An ordered monolayer of the thiol C11H24OS (R-SH → RS* + ½ H2, R = 11-hydroxyundecyl) on (111) face of bare nickel (coverage 3.85 molecules nm⁻², 1 per surface cell) was studied in rev-vdW-DF2 (remark: not checked against measurements), where its energy change per molecule on reaction of the gas with the uncoated surface (negative if energy is released) equals -2.61 eV, its ΔE_rxn per unit area (vs uncoated surface + gas, negative if exothermic) equals -10.1 eV/nm² and its φ (uncoated substrate) equals 5.37 eV.
Within rev-vdW-DF2, an ordered monolayer of the thiol C12H10S (R-SH → RS* + H*, R = biphenyl-4-yl, H* on a surface anion) on unfunctionalized GaN(10-10) (coverage 2.43 molecules nm⁻², 2 per surface cell) (remark: not checked against measurements) is found to have an energy change per molecule on reaction of the gas with the uncoated surface (negative if energy is released) of -3.45 eV and a ΔE_rxn per unit area (vs uncoated surface + gas, negative if exothermic) of -8.4 eV/nm².
Within rev-vdW-DF2, an ordered monolayer of the amine C4H11N (R-NH2 → RNH2*, R = butyl) on bare tetragonal SrTiO3(001), SrO-ended (coverage 3.3 molecules nm⁻², 1 per surface cell) (remark: not checked against measurements) is found to have an energy change per molecule on reaction of the gas with the uncoated surface (negative if energy is released) of -1.02 eV and a ΔE_rxn per unit area (vs uncoated surface + gas, negative if exothermic) of -3.4 eV/nm².
Within rev-vdW-DF2, an ordered monolayer of the sulfonic acid C6H6O3S (R-SO3H → RSO3* + ½ H2, R = phenyl) on unfunctionalized RuAl(110) (coverage 3.99 molecules nm⁻², 2 per surface cell) (remark: not checked against measurements; r2SCAN+rVV10's magnetism here may be an artefact) is found to have an energy change per molecule on reaction of the gas with the uncoated surface (negative if energy is released) of -2.00 eV, a ΔE_rxn per unit area (vs uncoated surface + gas, negative if exothermic) of -8.0 eV/nm² and a φ (uncoated substrate) of 4.94 eV.
An ordered monolayer of the silanetriol C8H20O3Si (O-H* + R-Si(OH)3 → O-Si(OH)2R* + H2O, R = octyl) on α-quartz SiO2(10-10) with 7.6 vicinal silanols per nm² (coverage 3.82 molecules nm⁻², 1 per surface cell) was studied in rev-vdW-DF2 (remark: not checked against measurements; the silanes aren't cross-linked), where its energy change per molecule on reaction of the gas with the uncoated surface (negative if energy is released) equals -1.20 eV and its ΔE_rxn per unit area (vs uncoated surface + gas, negative if exothermic) equals -4.6 eV/nm².
Within BEEF-vdW on rev-vdW-DF2 geometries, an ordered monolayer of the alkyne C8H6 (Si-H* + R-C≡CH → Si-CH=CHR*, R = phenyl) on Si(110), with one H on each top Si atom (3.19 molecules per nm², 2 per cell) (remark: not checked against measurements) is found to have an energy change per molecule on reaction of the gas with the uncoated surface (negative if energy is released) of -2.10 eV.
An ordered monolayer of the thiol C6H6S (R-SH → RS* + H*, R = phenyl, H* on a surface anion) on bare α-Al2O3(1-102) (2.74 molecules per nm², 2 per cell) was studied in rev-vdW-DF2 (remark: not checked against measurements), where its energy change per molecule on reaction of the gas with the uncoated surface (negative if energy is released) equals -1.84 eV and its ΔE_rxn per unit area (vs uncoated surface + gas, negative if exothermic) equals -5.0 eV/nm².
Within optB88-vdW on rev-vdW-DF2 geometries, an ordered monolayer of the thiol C8H18S (R-SH → RS* + ½ H2, R = octyl) on bare Al(111) (3.63 molecules per nm², 1 per cell) (remark: not checked against measurements; a thicker slab binds a little more weakly) is found to have an energy change per molecule on reaction of the gas with the uncoated surface (negative if energy is released) of -2.13 eV.
Within rev-vdW-DF2, an ordered monolayer of the amine C4H11N (R-NH2 → RNH2*, R = butyl) on clean hexagonal La2O3(0001) (coverage 4.99 molecules nm⁻², 2 per surface cell) (remark: not checked against measurements) is found to have an energy change per molecule on reaction of the gas with the uncoated surface (negative if energy is released) of -0.78 eV and a ΔE_rxn per unit area (vs uncoated surface + gas, negative if exothermic) of -3.9 eV/nm².
Within rev-vdW-DF2, an ordered monolayer of the amine C4H11N (R-NH2 → RNH2*, R = butyl) on pristine (110) surface of rutile SnO2 (coverage 3.11 molecules nm⁻², 2 per surface cell) (remark: not checked against measurements; sensitive to the slab's thickness) is found to have an energy change per molecule on reaction of the gas with the uncoated surface (negative if energy is released) of -2.03 eV and a ΔE_rxn per unit area (vs uncoated surface + gas, negative if exothermic) of -6.3 eV/nm².
Within optB88-vdW on rev-vdW-DF2 geometries, an ordered monolayer of the amine C10H6F17N (R-NH2 → RNH2*, R = 1H,1H,2H,2H-perfluorodecyl) on clean (001) surface of monoclinic ZrO2 (coverage 2.48 molecules nm⁻², 2 per surface cell) (remark: not checked against measurements; the surface may rebuild to a lower form; includes a rearrangement of the surface) is found to have an energy change per molecule on reaction of the gas with the uncoated surface (negative if energy is released) of -2.59 eV.
Within r2SCAN+rVV10 on rev-vdW-DF2 geometries, an ordered monolayer of the phosphonic acid C10H6F17O3P (R-PO(OH)2 → RPO3H* + ½ H2, R = 1H,1H,2H,2H-perfluorodecyl) on unfunctionalized NiAl(110) (coverage 3.46 molecules nm⁻², 2 per surface cell) (remark: not checked against measurements) is found to have an energy change per molecule on reaction of the gas with the uncoated surface (negative if energy is released) of -3.10 eV and a φ (uncoated substrate) of 4.87 eV.